Computed values

Pt in Fm-3m, Cl trapped at a vacancy, Cl next to 9 Pt, including the vacancy's formation, Cl taken from Cl2 gas
functional: PBEsol on rescaled r²SCAN geometries
remark: not checked against measurements; run without spin, though r2SCAN would give the crystal moments
energy of solution ΔE_sol (ZPE not included): 2.58 eV
solution energy including r2SCAN zero-point energy: 2.60 eV

Y2Ni2In in Cmmm, orthorhombic, r2SCAN structure, axes c < a < b
functional: r²SCAN+SOC
mean Fermi velocity vF: 5.50 ×10⁵ m/s

TMS-functionalized α-cristobalite SiO2(101) with 2.4 O-TMS and 2.4 OH per nm², reacted MeCHO (turned into C3H7O (with CH3 from the slab, on Si)), coverage 0.61 per nm²
functional: r²SCAN on r²SCAN+rVV10 geometries
remark: one of several forms of this termination; other products may be lower
ΔE_vac relative to the adsorbate-free surface: -0.25 eV

reaction [Co(H2O)6]³⁺ + NO3⁻ ⇌ [Co(NO3)(H2O)5]²⁺ + H2O in aqueous solution, ligand, in any protonation state: nitrate
functional: ωB97M-V/SMD//B3LYP-D4 with no outer waters
remark: this method missed its lab check; the method's mean absolute error on like measurements is 8.1 log units
log₁₀ K_bind (25 °C): 5.6
ΔrG° at 25 °C: -32.0 kJ mol⁻¹

InGaZnO4 (amorphous, quench rate = 270 K/ps), In atom (neighbours O at 2.07, 2.08, 2.15 and 2.17 Å; nearest metal Zn at 2.91 Å; 4.4 Å from the defect) at an O vacancy (charge +1; the missing O was bonded to 2 In and 1 Ga; nearest metals In at 2.0 Å, In at 2.1 Å, Ga at 2.3 Å, Ga at 3.5 Å and In at 3.8 Å)
functional: HSE06 on r²SCAN geometries
remark: a learned potential made the glass; this form is never the stable one in HSE06
local s spin magnetization inside the PAW sphere: 0.006 electrons
p spin population ρp inside the atom's PAW sphere: 0.002 electrons
spin-up minus spin-down d occupation in the atom's PAW sphere: 0.000 electrons

gas-phase dissociative ionization e⁻ + SeHEt → SeH⁺ + C2H5 + 2 e⁻
functional: ωB97M-V//ωB97X-D3(BJ)
remark: not checked against measurements
reaction threshold energy from thermochemistry at 0 K: 12.35 eV

adsorbed cyclo-CH2CH2CH2CH2CH2 on the (0001) surface of ruthenium
functional: detailed balance with unit sticking on rev-vdW-DF2
remark: this method missed its lab check on binding energies
log10(k_des/s⁻¹) at 200 °C: 9.5
log10(k_des/s⁻¹) at 300 °C: 10.7
log10(k_des/s⁻¹) at 400 °C: 11.4

4H-SiC in P63mc, B on C's site next to interstitial O, 4H polytype, charge 0, spin 1/2, on the hexagonal site of C, about Cs symmetry, nucleus: C with 4 Si at 1.88 to 1.91 Å, 2.92 Å from the atom with the most spin
functional: HSE06
remark: this charge is never the stable one
¹³C isotropic hyperfine parameter a_iso: 89.4 MHz
dipolar part of the ¹³C hyperfine interaction, (A∥ − A_iso)/2: 9.85 MHz
Voronoi spin population of the atom: 0.110 electrons
integrated s spin density inside the atomic PAW sphere: 0.014 electrons
p contribution to the site's PAW-sphere spin magnetisation: 0.054 electrons

SiH3I/PtSi(011), Si-terminated, axes b < a < c
functional: rev-vdW-DF2
minimum adsorbate–surface I–Si distance: 2.98 Å
d_max(Si-H) within the adsorbate: 1.49 Å
Si–I bond length in the adsorbate: 2.52 Å

solid La(C8H17N2)3 (C8H17N2 has SMILES CC[N-]C(C)=NC(C)(C)C), molecular crystal, space group P21/c, 4 formula units per primitive cell, hypothetical packing copied from the Gd analogue
functional: r²SCAN+rVV10//rev-vdW-DF2
remark: the same calculation in rev-vdW-DF2 missed its lab check on differences between like compounds
magnitude of the static lattice energy (vibrations neglected): 162.9 kJ mol⁻¹
ΔH_sub(298 K) estimated as ΔE_static − 2RT: 158.0 kJ mol⁻¹

bilayer ZrSe2 in antiparallel alignment as it slides from the AbC AcB to the AbC BaC configuration, at -4% biaxial strain, sites lettered from the bottom, anions in capitals
functional: optB86b-vdW
remark: the same calculation in r2SCAN+rVV10 missed its lab check; rough, as the gap is nearly or fully closed; sensitive to the choice of valence shells
domain wall width w_shear (FK model): 4.31 nm

gaseous AlMe(OSiH3), name: methyl(siloxo)aluminium
functional: ωB97M-V without VV10//ωB97X-D3(BJ)
remark: not checked against measurements
static isotropic electronic polarizability α_iso: 12.2 Å3

formation of O⁺ and WBr4 by cleavage of the rearranged molecular ion WOBr4⁺ in the gas phase
functional: ωB97M-V//ωB97X-D3(BJ)
remark: not checked against measurements
ΔE of dissociation at 0 K: 10.02 eV

aqueous cleavage of the Si-O bond of Si(OH)2(O⁻)-OSiH3 (a cluster model of SiO2 in an alkali) by F⁻, 3 further explicit waters, etchant at 1 mol/L, associative path
functional: DLPNO-CCSD(T)/CBS//B3LYP-D4 plus ωB97M-V/SMD solvation
remark: this method missed its lab check; the change with temperature is unreliable; continuum solvation is poor at so high a charge
log10(k_Eyring/s⁻¹) per bond at 80 °C with 1 mol/L etchant: 1.5

clean Mo(110), reaction Mo(CO)6 → Mo(CO)5* + CO* at a full inhibitor layer of trimethoxy(propyl)silane (bound by Si(nPr)(OMe)3 → SiC5H13O2* + CH2O* + ½ H2; 2.0 per nm²), 1.54 nm² cell, gas at 10 Pa
functional: transition-state theory on optB88-vdW//r²SCAN+rVV10
remark: not checked against measurements; from a constrained structure, not a true saddle; other bonds change too; the inhibitors move aside, over an unknown barrier; the top may be a constrained point on the way into the layer; with estimated vibrations
base-10 logarithm of the per-site net rate in s⁻¹ at 150 °C, assuming no competing reactions: -5.3
base-10 logarithm of the per-site net rate in s⁻¹ at 250 °C, assuming no competing reactions: -4.4
base-10 logarithm of the per-site net rate in s⁻¹ at 350 °C, assuming no competing reactions: -3.7

RhCl on the (111) surface of rhodium precovered with 7.9 oxygen atoms per nm², 1.01 nm² cell
functional: optB88-vdW//rev-vdW-DF2
remark: the same calculation in rev-vdW-DF2 missed its lab check on clean surfaces; the layer rearranges into a higher form than its reference, and a lower one may exist; the search may have missed a lower arrangement of the layer
reaction energy of formation from solid rhodium, gaseous HCl and gaseous H2: 0.87 eV
change in adsorbate binding energy from the clean surface (positive = weakened, negative = strengthened): 0.74 eV

monoclinic ZrO2 in P21/c, Re on Zr's site, net spin 2 μB at charge +1 and 3 μB at charge 0
functional: r2SCAN
remark: this method missed its lab check
(+1/0) defect level above the top of the valence band: 2.43 eV
(+1/0) defect level below the bottom of the conduction band: 1.73 eV

Mo(NH2)F2* → Mo(NH)F2* + H* on the Mo/N-terminated β-Mo2N(001) surface
functional: r²SCAN+rVV10//rev-vdW-DF2
remark: this method puts whole depositions too far uphill
reaction energy with each species adsorbed separately: -0.03 eV

an antiparallel bilayer of CdI2-type CaCl2 on InSe in AbbA CbA stacking, sites lettered from the bottom, anions in capitals, strained to a common lattice
functional: LDA
remark: not checked against measurements
valence band edge referenced to the upper vacuum level: -5.989 eV
E_CBM w.r.t. the vacuum above the top surface: -4.342 eV

isolated neutral Na–Sb atom pair, lowest electronic state found, head-on collision, by centre-of-mass energy
functional: scalar-relativistic MP2
remark: not checked against measurements
apsis of the collision at 1 eV: 2.152 Å
apsis of the collision at 3 eV: 1.953 Å
apsis of the collision at 10 eV: 1.603 Å
apsis of the collision at 30 eV: 1.282 Å
apsis of the collision at 100 eV: 0.996 Å
apsis of the collision at 300 eV: 0.756 Å

clean α-Al2O3(0001) slab, F atom (in F4Mo; bonded to Mo; one of 3 alike) of reacted MoF6 (split into F4Mo (on Al and O) and 2 × F (on Al)), coverage 0.73 per nm²
functional: PBEsol ΔSCF on r²SCAN+rVV10 geometries
remark: its lab check passed, but had no case like this; other products may be lower; less sure, as electrons probably drifted into a level that the hole pulls down
binding energy Eb of the fluorine 1s level with respect to the vacuum level of the surface without adsorbates (calibrated to one measured line): 690.06 eV

near-interface oxygen vacancy in a-Al2O3/a-InGaZnO4, 3.1 Å into the amorphous Al2O3 from interface 2, at a site bonded to 3 Al
functional: HSE06
remark: one site in one model; shallow levels aren't counted; a lower structure may be missing
lowest-formation-energy charge state across the whole amorphous InGaZnO4 band gap: 2 e

Ti-doped orthorhombic Pbcn HfO2 with 9.38% of cation sites doped, stress-free, one quasi-random Hf29Ti3O64 cell
functional: r²SCAN+rVV10
effective coordination number around Ti: 5.6
average bond length of Ti: 1.966 Å
effective coordination number around Hf: 5.8
average bond length of Hf: 2.078 Å
effective coordination number around O: 2.9
average bond length of O: 2.065 Å

a-InGaZnO (In:Ga:Zn = 4:1:1), In atom (bonded to 6 O at 2.14 to 2.28 Å), defect-free, quenched sample 4
functional: r²SCAN with semicore states
remark: such values missed their lab check, which had only other elements; a learned potential made the glass; the sign means little, as η is near 1
nuclear quadrupole interaction constant C_Q(¹¹⁵In): -167 MHz